When Sr2Ag2NiO2Se2 (space group #139) is calculated with MACE-MPA-0 (machine-learned potential), the volume per atom is 19.1 A^3/atom. When MgZn3SeTe3 (space group #38) is calculated with GAM, the computed minimum direct band gap is 0.833 eV. When Lu3NbO7 (space group #62) is calculated with DFT-PBEsol, the low-frequency dielectric constant is 25.7. We ran DFT-PBEsol on InB3N4 (space group #38) (+0.75% equibiaxial strain in (010)) and found that its volume per atom is 9.8 A^3/atom.